Simulation summary

* Mn2FeS3 (I-4m2, No. 119), double counting: following, bands: pbesol, kelvin: 600: PBEsol+DMFT at 600 K, paramagnetic PM-state E_gap (DMFT) 2.2 eV, largest long-lived local moment along one axis in paramagnetic DMFT 4.75 μ_B, largest single-axis instantaneous local moment from dynamical mean-field theory 4.77 μ_B
* TiS (P-6m2, No. 187): r2SCAN+DMFT at 600 K with a fixed double counting, paramagnetic PM-state E_gap (DMFT) 0.0 eV, DMFT mass enhancement 1.19, largest single-axis instantaneous local moment from dynamical mean-field theory 1.56 μ_B, largest long-lived local moment along one axis in paramagnetic DMFT 0.05 μ_B